Simulation summary

With DFT-r2SCAN, we obtain for a (110) slab of orthorhombic LuBO3 (lutetium borate) in Cmcm an ionization energy of 6.44 eV.
With r²SCAN+U, we obtain for the rhombohedral MnPtO3 (0001) surface in R-3 an ionization energy of 5.02 eV.
Calculations on the (110) surface of half-Heusler TiCoSb in F-43m (no spin) with DFT-r2SCAN yield an ionization energy of 4.42 eV.
Calculations on the orthorhombic Ba2Si5N8 (100) surface in Pmn21 with DFT-r2SCAN yield an ionization energy of 5.03 eV.
Calculations on the trigonal YIrH6 (10-12) surface in P3221 with DFT-r2SCAN yield an ionization energy of 6.38 eV.
Calculations on the monoclinic Cu2ZnSnO4 (111) surface in C2/m with DFT-r2SCAN yield an ionization energy of 4.94 eV.
Calculations on the orthorhombic Cu2HgSiTe4 (010) surface in Pmn21 with DFT-r2SCAN yield an ionization energy of 4.77 eV.
Experimentally, MoO3 (Pnma) has an ionisation energy of 9.5 eV. Calculations on a (100) slab of cubic MoO3 (molybdenum trioxide) in I23 with DFT-r2SCAN yield an ionization energy of 7.83 eV.
Calculations on the monoclinic LiGe2Br5 (100) surface in C2/m with r²SCAN+rVV10 yield an ionization energy of 6.33 eV.
With DFT-r2SCAN, we obtain for a (001) slab of reidite (zirconium silicate) in I41/a an ionization energy of 7.71 eV.
With DFT-r2SCAN, we obtain for the (210) surface of La2BeO4 in Pnma an ionization energy of 5.03 eV.
Calculations on a (210) slab of orthorhombic ZnGaO(BO3) in Pnma with DFT-r2SCAN yield an ionization energy of 6.46 eV.
Calculations on the cubic GdY3O6 (111) surface in Ia-3 with DFT-r2SCAN yield an ionization energy of 5.53 eV.
Calculations on the orthorhombic ordered ZnTe0.75S0.25 (230) surface in Pmc21 with DFT-r2SCAN yield an ionization energy of 5.67 eV.
Calculations on the monoclinic CaNi5O10 (001) surface in C2/m with DFT-r2SCAN yield an ionization energy of 3.59 eV.
With DFT-r2SCAN, we obtain for the (010) surface of ZnAlON in Pmc21 an ionization energy of 5.73 eV.
Calculations on the orthorhombic PdPtS2 (101) surface in Pmmm with DFT-r2SCAN yield an ionization energy of 5.61 eV.
With r²SCAN+rVV10, we obtain for a (101) slab of orthorhombic LiCrO2 (lithium chromium oxide) in Pnma an ionization energy of 3.11 eV.
With r²SCAN+rVV10, we obtain for the hexagonal KGaAl2SnP4 (21-30) surface in P63mc an ionization energy of 4.16 eV.
With DFT-r2SCAN, we obtain for the orthorhombic Th5SnO12 (120) surface in Pca21 an ionization energy of 6.12 eV.
Calculations on the orthorhombic ordered Hf1.5Zr1.5N4 (010) surface in Pmmn with DFT-r2SCAN yield an ionization energy of 5.26 eV.
Calculations on the hexagonal K3BSe3 (0001) surface in P63/m with DFT-r2SCAN yield an ionization energy of 4.51 eV.
Calculations on the orthorhombic Be7SiN6 (010) surface in Pmm2 with DFT-r2SCAN yield an ionization energy of 5.57 eV.
With DFT-r2SCAN, we obtain for the monoclinic NaCa2Lu2AsS4 (31-2) surface in C2/m an ionization energy of 4.16 eV.
Calculations on the monoclinic KMnFeO4 (001) surface in P21/m with r²SCAN+U yield an ionization energy of 1.55 eV.
Calculations on the tetragonal AlTa2O6 (110) surface in P42/mnm with DFT-r2SCAN yield an ionization energy of 4.56 eV.
With r²SCAN+rVV10, we obtain for the trigonal CuAl3O2N2 (01-12) surface in P-3m1 an ionization energy of 4.60 eV.
Calculations on the orthorhombic SrZn2Sb2 (100) surface in Pnma with r²SCAN+rVV10 yield an ionization energy of 3.78 eV.
Calculations on the (110) surface of CsAlTiO4 in F-43m with DFT-r2SCAN yield an ionization energy of 5.81 eV.
With r²SCAN+rVV10, we obtain for the (100) surface of NF3 in I-43m an ionization energy of 8.85 eV.
With DFT-r2SCAN, we obtain for the orthorhombic LiBeTaO4 (011) surface in Pnma an ionization energy of 6.87 eV.
Calculations on the rhombohedral Tl6TeO12 (0001) surface in R-3 with DFT-r2SCAN yield an ionization energy of 7.08 eV.